Simulation summary

gallium aluminum phosphide Ga$_{2}$AlP$_{3}$ in C222$_{1}$, no. 20 | GGA-PBE | energy of formation: -0.49 eV per atom
wurtzite magnesium monoxide in P6$_{3}$mc, no. 186, sheared by +4.5% between the [11-20] and [1-100] axes | GGA-PBEsol | static permittivity: 6.1 [observed: unstrained MgO (Fm-3m): static permittivity 9.8 (bulk)]